Simulation summary

Q: What does PBE0-D3(BJ)//ωB97X-D3(BJ) give for the gas-phase dissociation SnCl4(SMe2) → SnCl4 + Me2S (remark: not checked against measurements)?
A: The energy required to break the bond at T = 0 K is 0.56 eV.

Task: estimate the PBE0-D3(BJ)//ωB97X-D3(BJ) result for the gas-phase dissociation HfCp2(OMe)2 → HfCp(OMe)2 + Cp (remark: not checked against measurements).
Answer: energy required to break the bond at T = 0 K 3.52 eV

Task: estimate the r2SCAN-D4//ωB97X-D3(BJ) result for the Cd–S bond in gas-phase CdS (remark: not checked against measurements).
Answer: energy required to break the bond at T = 0 K 1.17 eV

Q: What does ωB97M-V//ωB97X-D3(BJ) give for cleavage of the IrF₃–H bond in gas-phase IrHF₃ (remark: not checked against measurements)?
A: The energy required to break the bond at T = 0 K is 2.46 eV.

Task: estimate the ωB97M-V//ωB97X-D3(BJ) result for the gas-phase dissociation CoHF → CoH + F (remark: not checked against measurements).
Answer: energy required to break the bond at T = 0 K 4.91 eV

Q: What does ωB97M-V//ωB97X-D3(BJ) give for the gas-phase dissociation Ta(NtBu)Cl3 → TaCl3 + NtBu (remark: not checked against measurements; a ground state's spin is unsure; spin-contaminated)?
A: The energy required to break the bond at T = 0 K is 6.05 eV.

Q: What does PBE0-D3(BJ)//ωB97X-D3(BJ) give for the reaction B₂Br₄(g) → 2 BBr₂(g) (parent molecule: diboron tetrabromide) (remark: not checked against measurements)?
A: The energy required to break the bond at T = 0 K is 4.21 eV.

Q: What does CCSD(T)//ωB97X-D3(BJ) give for the gas-phase dissociation AlMe(OMe) → AlMe + OCH3 (remark: not checked against measurements)?
A: The energy required to break the bond at T = 0 K is 3.38 eV.

Task: estimate the ωB97M-V//ωB97X-D3(BJ) result for the gas-phase dissociation GaF3(C2H4) → GaF2(C2H4) + F (remark: not checked against measurements).
Answer: energy required to break the bond at T = 0 K 5.28 eV

Task: estimate the B2GP-PLYP-D3(BJ)//ωB97X-D3(BJ) result for the gas-phase dissociation AlMe2(CF3) → AlMe2 + CF3 (remark: not checked against measurements).
Answer: energy required to break the bond at T = 0 K 3.48 eV

Task: estimate the CCSD(T)//ωB97X-D3(BJ) result for the gas-phase dissociation Mo(allyl)(CO) → Mo(CO) + allyl (remark: not checked against measurements; some of this molecule's thresholds have a large triples correction; a ground state's spin is unsure).
Answer: energy required to break the bond at T = 0 K 3.13 eV

Q: What does B2GP-PLYP-D3(BJ)//ωB97X-D3(BJ) give for the gas-phase dissociation BH2(iPr) → BH(iPr) + H (remark: not checked against measurements)?
A: The energy required to break the bond at T = 0 K is 4.36 eV.

Task: estimate the PBE0-D3(BJ)//ωB97X-D3(BJ) result for the removal of OH from gaseous P(OH)₂ to leave P(OH) (remark: not checked against measurements).
Answer: energy required to break the bond at T = 0 K 3.99 eV

Q: What does ωB97M-V//ωB97X-D3(BJ) give for the gas-phase dissociation Zr(NEt2) → Zr + NEt2 (remark: not checked against measurements; a ground state's spin is unsure; an atom's spin-orbit lowering may be too small)?
A: The energy required to break the bond at T = 0 K is 3.37 eV.

Task: estimate the r2SCAN-D4//ωB97X-D3(BJ) result for cleavage of the SiFCl₂–H bond in gas-phase SiHFCl₂ (remark: not checked against measurements).
Answer: energy required to break the bond at T = 0 K 3.79 eV

Q: What does CCSD(T)//ωB97X-D3(BJ) give for the gas-phase dissociation iPrCpH → C5H5 (SMILES [C]1=CC=CC1) + iPr (parent molecule: 1-isopropylcyclopentadiene) (remark: not checked against measurements)?
A: The energy required to break the bond at T = 0 K is 4.48 eV.

Q: What does ωB97M-V//ωB97X-D3(BJ) give for the gas-phase dissociation ZnEt(NEtMe) → ZnEt + NEtMe (remark: not checked against measurements)?
A: The energy required to break the bond at T = 0 K is 2.94 eV.

Q: What does B2GP-PLYP-D3(BJ)//ωB97X-D3(BJ) give for cleavage of the Si(OH)–H bond in gas-phase SiH(OH) (remark: not checked against measurements)?
A: The energy required to break the bond at T = 0 K is 3.04 eV.

Task: estimate the PBE0-D3(BJ)//ωB97X-D3(BJ) result for the gas-phase dissociation BCl3(NMe3) → BCl2(NMe3) + Cl (remark: not checked against measurements).
Answer: energy required to break the bond at T = 0 K 4.84 eV

Task: estimate the PBE0-D3(BJ)//ωB97X-D3(BJ) result for the removal of CO from gaseous Pd(CO)₄ to leave Pd(CO)₃ (remark: not checked against measurements).
Answer: energy required to break the bond at T = 0 K 0.48 eV

Q: What does B2GP-PLYP-D3(BJ)//ωB97X-D3(BJ) give for the gas-phase dissociation GaMe2(NSi2H6) → GaMe2 + NSi2H6 (remark: not checked against measurements)?
A: The energy required to break the bond at T = 0 K is 4.43 eV.

Q: What does r2SCAN-D4//ωB97X-D3(BJ) give for the gas-phase dissociation IrCp(CNMe) → Ir(CNMe) + Cp (CNMe: methyl isocyanide) (remark: not checked against measurements; a ground state's spin is unsure)?
A: The energy required to break the bond at T = 0 K is 3.17 eV.

Q: What does ωB97M-V//ωB97X-D3(BJ) give for Co(OH) → Co + OH (gas phase) (remark: not checked against measurements; spin-contaminated)?
A: The energy required to break the bond at T = 0 K is 3.76 eV.

Task: estimate the ωB97M-V//ωB97X-D3(BJ) result for the gas-phase dissociation InH2(OMe) → InH2 + OCH3 (remark: not checked against measurements).
Answer: energy required to break the bond at T = 0 K 3.29 eV